P segregated at the Σ5 (310)[001] symmetric tilt grain boundary in fcc Cu, one solute per 0.81 nm² of GB, occupying the most loosely packed Cu site | r²SCAN (remark: this method missed its lab check) | E_seg relative to a substitutional site in bulk Cu (negative if bound): 0.04 eV